| crystal | symmetry | case | functional | remark | a_iso(⁹¹Zr) [MHz] |
|---|---|---|---|---|---|
| HfZrO₄ | Pc | (Oᵢ–W_Hf) defect complex, polar orthorhombic phase, Hf and Zr in alternate (001) planes, charge -2, spin 1, about C1 symmetry, nucleus: Zr with 8 O at 2.06 to 2.87 Å, 3.51 Å from the atom with the most spin | PBEsol on HSE06 geometries | hardly checked against measurements for such a metal; the isotropic part is numerically unsure by about 3 MHz; the isotropic part lacks core polarization | -5.70 |
| m-ZrO₂ | - | S_O, charge +3, spin 1/2, on the O site with 3 Zr at a mean 2.09 Å, about C1 symmetry, nucleus: Zr with 7 O at 2.02 to 2.38 Å, 3.46 Å from the atom with the most spin | PBEsol on HSE06 geometries | this charge is never the stable one; the isotropic part is numerically unsure by about 3 MHz; the isotropic part lacks core polarization | -5.93 |
| cubic In₂O₃ | - | (V_In–Zr_In) defect complex, charge -1, spin 1/2, on the In site with 6 O at a mean 2.18 Å and the In site with 6 O at a mean 2.19 Å, about C1 symmetry, nucleus: Zr with 6 O at 1.97 to 2.26 Å, part of the defect, 5.37 Å from the atom with the most spin | r2SCAN on HSE06 geometries | this charge is never the stable one; the isotropic part is numerically unsure by about 3 MHz; the isotropic part lacks core polarization; in a test radical the isotropic part was over 25% off the all-electron value | 0.04 |
| m-HfO₂ | - | (Zr_Hf–S_O) defect complex, charge -1, spin 1/2, on the O site with 3 Hf at a mean 2.08 Å, about C1 symmetry, nucleus: Zr with 6 O at 2.18 to 2.28 Å and 1 S at 2.40 Å, part of the defect and with the most spin | r2SCAN on HSE06 geometries | hardly checked against measurements for such a metal; much of the isotropic part may be the PAW potential's error; the isotropic part is numerically unsure by about 3 MHz; the orbital term is left out, and may be large; the isotropic part lacks core polarization; in a test radical the isotropic part was over 25% off the all-electron value | 65.9 |
| ZrSiO₄ | I4₁/amd | (Y_Zr–La_Zr) defect complex, charge 0, spin 1, about C1 symmetry, nucleus: Zr with 8 O at 2.05 to 2.30 Å, 2.12 Å from the atom with the most spin | HSE06 | the defect's images may have set the spin's place; the isotropic part is numerically unsure by about 3 MHz; the isotropic part lacks core polarization | 5.39 |
| hexagonal La₂O₃ | P3̄m1 | (Zr_La–Al_La) defect complex, charge 0, spin 1/2, about Cs symmetry, nucleus: Zr with 5 O at 2.05 to 2.34 Å and 1 Al at 3.12 Å, part of the defect and with the most spin | PBEsol on HSE06 geometries | hardly checked against measurements for such a metal; this charge is never the stable one; much of the isotropic part may be the PAW potential's error; the isotropic part is numerically unsure by about 3 MHz; the orbital term is left out, and may be large; the isotropic part lacks core polarization | -137 |
| alpha-Al₂O₃ | R3̄c | (Zr_Al–Y_Al) defect complex, charge 0, spin 1/2, about C3 symmetry, nucleus: Zr with 6 O at 2.05 to 2.16 Å, part of the defect and with the most spin | HSE06 | hardly checked against measurements for such a metal; much of the isotropic part may be the PAW potential's error; the isotropic part is numerically unsure by about 3 MHz; the orbital term is left out, and may be large; the isotropic part lacks core polarization | 56.2 |
| monoclinic Ga₂O₃ | - | (Zr_Ga–Zn_Ga) defect complex, charge +1, spin 1/2, on the Ga site with 4 O at a mean 1.84 Å and the Ga site with 6 O at a mean 2.00 Å, about C1 symmetry, nucleus: Zr with 6 O at 1.97 to 2.21 Å, part of the defect, 4.67 Å from the atom with the most spin | HSE06 | the isotropic part is numerically unsure by about 3 MHz; the isotropic part lacks core polarization | 0.03 |
| wurtzite AlN | P63mc | Zr on Al's site next to a vacancy of Al, charge 0, spin 1, about Cs symmetry, nucleus: Zr with 5 N at 1.95 to 2.57 Å, part of the defect, 4.27 Å from the atom with the most spin | r2SCAN on HSE06 geometries | the isotropic part is numerically unsure by about 3 MHz; the isotropic part lacks core polarization; in a test radical the isotropic part was over 25% off the all-electron value | 0.61 |
| C-type Y₂O₃ | - | (Zr_Y–F_O) defect complex, charge -1, spin 1/2, on the Y site with 6 O at a mean 2.28 Å, about C1 symmetry, nucleus: Zr with 5 O at 2.07 to 2.44 Å, part of the defect, 3.94 Å from the atom with the most spin | DD-PBE0 on HSE06 geometries | hardly checked against measurements for such a metal; the isotropic part is numerically unsure by about 3 MHz; the isotropic part lacks core polarization | -0.48 |